V3W3N4 (space group P4mm), neutral W vacancy (site 3 of 3), 40-atom cell, from the pure elements / HSE (remark: doubtful: it includes the strain energy of another functional's geometry) / E_f: -0.2 eV
silica (space group P1), neutral oxygen vacancy (site 2 of 8), oxygen-rich, 24 atoms/cell / WC (remark: doubtful: it includes the strain energy of another functional's geometry) / E_f: 5.5 eV
WRu3Ge4 (space group R3), neutral tungsten vacancy, 32-atom simulation cell, with respect to the elemental phases / r²SCAN / E_f: -0.5 eV
La2Pd4NiSb3 (space group P-4m2), neutral Ni-on-Sb antisite (5-fold site), 30-atom cell, from the pure elements / HSE (remark: doubtful: it includes the strain energy of another functional's geometry) / E_f: 3.2 eV
Ge7Si (space group P-4m2), neutral silicon self-interstitial, silicon-rich, 32 atoms/cell / PET-OMAD-S (machine-learned potential) / E_f: 3.3 eV
K2CaSnO4 (space group P2/m), neutral potassium vacancy (site 2 of 2), 32-atom simulation cell, with respect to the elemental phases / r²SCAN / E_f: 3.8 eV
Sc3Ag3InSe8 (space group R-3m), neutral scandium self-interstitial, 30-atom simulation cell, with respect to the elemental phases / PET-MAD-S 1.6 (machine-learned potential) / E_f: -4.0 eV
Pb2AuI7 (space group P-1), neutral iodine self-interstitial, 30-atom simulation cell, with respect to the elemental phases / GGA-PBEsol / E_f: 0.5 eV
Pd3Tl2S2 (space group R-3m), neutral sulfur antisite on the thallium site (6-fold site), 28-atom simulation cell, with respect to the elemental phases / HSE (remark: doubtful: it includes the strain energy of another functional's geometry) / E_f: 1.7 eV
Ni3Cu4 (space group I4/mmm), neutral nickel antisite on the copper site (site 1 of 2), nickel-rich, 35 atoms/cell / MACE-MPA-0 (machine-learned potential) / E_f: 0.1 eV
InSb2O4Br (space group P4/mmm), neutral indium vacancy, 32-atom simulation cell, with respect to the elemental phases / SevenNet-0 (machine-learned potential) / E_f: 4.9 eV
Pd9Al2Bi (space group P4/mmm), neutral palladium vacancy (site 1 of 4), 48-atom simulation cell, with respect to the elemental phases / vdW-DF3-opt1 (remark: doubtful: it includes the strain energy of another functional's geometry) / E_f: 0.8 eV
Ir3In7 (space group Im-3m), neutral iridium vacancy, iridium-rich, 40 atoms/cell / r2SCAN+rVV10 (remark: doubtful) / E_f: 0.7 eV
LaHfP2 (space group R-3m), neutral interstitial boron atom, 28-atom simulation cell, with respect to the elemental phases / GGA-PBEsol / E_f: 1.6 eV
Mg3HgS4 (space group Cmmm), neutral mercury antisite on the sulfur site (next to 2 Hg and 4 Mg), 32-atom simulation cell, with respect to the elemental phases / HSE (remark: doubtful: it includes the strain energy of another functional's geometry) / E_f: 3.5 eV
Zr10Ga6N (space group P-31m), neutral zirconium vacancy (site 3 of 3), 34-atom simulation cell, with respect to the elemental phases / HSE (remark: doubtful: it includes the strain energy of another functional's geometry) / E_f: 4.0 eV
SnGe5Si2 (space group Amm2), neutral germanium vacancy (site 3 of 4), 32-atom simulation cell, with respect to the elemental phases / MACE-MPA-0 (machine-learned potential) (remark: doubtful: a label or description may not fit the structure that was computed) / E_f: 1.0 eV
KFeMo2O8 (space group P-3m1), neutral oxygen vacancy (1-fold site), 36-atom simulation cell, with respect to the elemental phases / GGA-PBEsol / E_f: 4.1 eV
Hg3As2Cl2 (space group P-1), neutral arsenic vacancy, 35-atom simulation cell, with respect to the elemental phases / DFT-LDA (remark: doubtful: it includes the strain energy of another functional's geometry) / E_f: 1.1 eV
Cu2Si (space group P-62m), neutral silicon vacancy (site 1 of 2), silicon-rich, 27 atoms/cell / r2SCAN+D4 / E_f: 0.2 eV
Zr2Sn3S10 (space group P-3m1), neutral tin vacancy (site 2 of 2), 45-atom simulation cell, with respect to the elemental phases / PET-MAD-S 1.6+D3(BJ) (machine-learned potential) / E_f: 3.4 eV
SnGe5Te6 (space group Pm), neutral Te interstitial, 24-atom cell, from the pure elements / SOGGA11 (remark: doubtful: it includes the strain energy of another functional's geometry) / E_f: 1.3 eV
Cd2STe (space group I-42d), neutral tellurium antisite on the sulfur site, 40-atom simulation cell, with respect to the elemental phases / SOGGA (remark: doubtful: it includes the strain energy of another functional's geometry) / E_f: 0.4 eV
TiZnGa (space group P-6m2), neutral gallium antisite on the zinc site, 36-atom simulation cell, with respect to the elemental phases / r2SCAN+SOC (remark: doubtful: it includes the strain energy of another functional's geometry) / E_f: -0.1 eV
TaNb5As2P4 (space group Cm), neutral As vacancy (site 2 of 2), 36-atom cell, from the pure elements / GGA-PBEsol / E_f: 4.1 eV
In4Al3P4As3 (space group P1), neutral phosphorus antisite on the aluminum site (next to 4 P), 28-atom simulation cell, with respect to the elemental phases / r²SCAN / E_f: 3.3 eV
BaSrSe2O6 (space group R-3), neutral interstitial hydrogen atom, 30-atom simulation cell, with respect to the elemental phases / SOGGA11 (remark: doubtful: it includes the strain energy of another functional's geometry) / E_f: 1.2 eV
Ba2MgAl3Ge4 (space group P-4m2), neutral germanium vacancy (site 3 of 3), 30-atom simulation cell, with respect to the elemental phases / HSE (remark: doubtful: it includes the strain energy of another functional's geometry) / E_f: 2.2 eV
Sc4SeS3 (space group Pm-3m), neutral scandium vacancy (next to 4 S and 2 Se), 32-atom simulation cell, with respect to the elemental phases / OFR2 (remark: doubtful: it includes the strain energy of another functional's geometry) / E_f: 0.5 eV
HfIr4Al3 (space group P4/mmm), neutral Hf vacancy, 32-atom cell, from the pure elements / GGA-PBEsol / E_f: 3.7 eV
tavorite LiCoSO4F, neutral interstitial hydrogen atom, 32-atom simulation cell, with respect to the elemental phases / GGA-PBEsol / E_f: 0.4 eV
In4Ga4PSb7 (space group Pm), neutral phosphorus antisite on the antimony site (site 4 of 7), 32-atom simulation cell, with respect to the elemental phases / PET-MAD-S 1.6 (machine-learned potential) / E_f: -0.1 eV